Simulation summary

KNa3Te2 (P-4m2) by AM05 => elastic stiffness constant C33 32.98 GPa, elastic stiffness constant C44 8.03 GPa, ν_VRH 0.294, longitudinal wave velocity of the polycrystalline aggregate 3.345 km/s, S-wave velocity of the polycrystalline material 1.808 km/s, elastic-constant Debye temperature T_D 182.2 K
ordered Ba0.5Ca0.5ZrO3 (No. 44) by r2SCAN => E_form -3.6 eV atom⁻¹
α-AgGaO2 (R-3m), +2% uniaxial strain along [11-20] by PBEsol => strain-induced change in total energy 2.861 meV/atom, uniaxial tensile stress (negative in compression) 3.769 GPa
ordered In0.5Ga0.5P0.5As0.5 (No. 25) by r2SCAN => Hill-averaged shear modulus G_H 39.63 GPa, isotropic Young's modulus in the Voigt–Reuss–Hill (VRH) scheme 99.99 GPa, ν_VRH 0.261, Vickers hardness H_V from an empirical formula 5.985 GPa, longitudinal wave velocity of the polycrystalline aggregate 4.960 km/s